First-principles data

* MoAl5 in P6322, Li-for-Al substitution (Li_Al) (site 2 of 3), Li doping level: 10%: HISS density of states within about 0.4 eV of the Fermi level 0.384 states/eV per atom
* FrCrSe2, film with its surfaces parallel to the (11-20) planes, roughly 8 angstroms thick, using the ordered phase's crystallographic axes, outermost francium atoms replaced by sodium: r2SCAN meta-GGA magnetic moment 0.75 μB per atom
* Ca2Cu3Ga in P63/mmc, neutral Ca antisite on the Ga site (Ca_Ga), 36-site supercell: r2SCAN meta-GGA density of states within about 0.4 eV of the Fermi level 0.475 states/eV per atom
* PuRu(110) in Pm-3m, film 14.1 angstroms in thickness: DFT (PBEsol) (remark: doubtful) magnetic moment 2.18 μB per atom